Computed values

1. monoclinic RbAlI3 (P2_1/c, #14), gap: HSE06: the Bethe-Salpeter equation (on r2SCAN's bands) S1 exciton binding energy (BSE) 1.116 eV, energy offset ΔE of the lowest optically bright exciton from the lowest singlet state 0.000 meV, energy of the first non-dark singlet exciton relative to the lowest singlet 0.000 meV, total oscillator strength of the lowest bright exciton 0.55 per nm³, oscillator strength f of the lowest-energy bright exciton, maximized over light polarization 1.7 per nm³, energy of the lowest singlet exciton relative to the lowest triplet 534.9 meV